Computed values

r2SCAN meta-GGA run on KGa2 (Imma, no. 74) finished: net moment = 0.0 μB per atom
r2SCAN meta-GGA run on K2BeFeO4 (I-4) finished: net moment = 0.0 μB per atom
HSE06 hybrid DFT run on NaAlTe2 (I4/mcm, no. 140) finished: net moment = 0.0 μB per atom
GGA-PBE run on SrCrF4 (I4/mcm) finished: net moment = 0.0 μB per atom
r²SCAN+U run on Ba3MnO4 (Immm, no. 71) finished: net moment = 0.0 μB per atom
PBE0 run on cubic perovskite CsHgF3 (Pm-3m, no. 221) finished: net moment = 0.0 μB per atom
GGA-PBE run on C16 Zr2Rh finished: net moment = 0.0 μB per atom
r2SCAN meta-GGA run on Sr2Fe3O6Te (I4/mmm, no. 139) finished: net moment = 0.0 μB per atom
r²SCAN+rVV10 run on Cs2Rh3Nb3Te12 (P1, no. 1) finished: net moment = 0.0 μB per atom
r²SCAN+U run on NiMn2O4 (Cmc21) finished: net moment = 0.0 μB per atom [measured: NiMn2O4 (phase not stated): saturation moment per atom = 0.05 μB (4.2 K, cation distribution parameter y = 0.74)]
r2SCAN meta-GGA run on Cs2PtAs2 (P21/c, no. 14) finished: net moment = 0.0 μB per atom
r2SCAN meta-GGA run on RbFeTi3O8 (Cm, no. 8) finished: net moment = 0.0 μB per atom